First-principles data

## C15 SrRh2
Meep, on r²SCAN results
wire-grid extinction ratio (ER) at λ = 365 nm: 22.4 dB
transmittance of the wire-grid polariser at a wavelength of 365 nm: 65 %

## Tl2SnSb2S6 (P-3)
HSE06 with spin-orbit coupling where it matters, averaged at 300 K results
HSE06 mean hole effective mass mh*: 1.51 mₑ

## ScZrN2 (P4/mmm, #123)
r2SCAN meta-GGA results
electrical resistivity of a square nanowire 8 nm wide at room temperature (r2SCAN, with any SOC correction): 19.8 micro-ohm cm
r2SCAN Drude scattering time τ of electrons at room temperature, including any SOC correction: 10.3 fs
resistivity due to phonon scattering at 77 K, calculated with Ziman's formula: 0.56 micro-ohm cm
ωp (r2SCAN + SOC correction, if any): 6.65 eV
temperature coefficient of the phonon-limited resistivity at room temperature (r2SCAN, with any spin-orbit correction): 0.482 % per K
resistivity along the most resistive direction divided by that along the least resistive (r²SCAN, any spin-orbit correction included): 1.09

## Y3AlO6 (Cmc2_1, #36)
Boltzmann equation in r²SCAN results
r2SCAN BTE coherent share of κ_lat at room temperature: 8.43 %
lattice contribution to the thermal conductivity along the least conducting axis at room temperature, calculated by solving the BTE with the r²SCAN functional: 4.03 W/mK
average frequency-normalised phonon linewidth at room temperature (Boltzmann transport, r2SCAN): 1.81 %
average κL (r2SCAN, 300 K): 5.32 W/mK